Compound & Symmetry & System & Method & Result \\
\hline
MgO & Fm-3m & Sc on Mg's site next to Ti on Mg's site, charge 0, spin 3/2, about C2v symmetry & HSE06 hybrid DFT & total spin population on the Mg atoms 0.13 electrons; total spin population on the O atoms 0.45 electrons; total spin population on the Sc atoms 0.47 electrons; total spin population on the Ti atoms 1.96 electrons \\
β-Si$_3$N$_4$ & P6$_3$/m & Mg$_{\mathrm{Si}}$–P$_{\mathrm{Si}}$ pair, +1 charge state, S = 1, near-C1 symmetry & PBEsol on HSE06 geometries & total spin population on the Mg atoms 0.00 electrons; total spin population on the N atoms 2.00 electrons; total spin population on the P atoms 0.00 electrons; total spin population on the Si atoms 0.00 electrons \\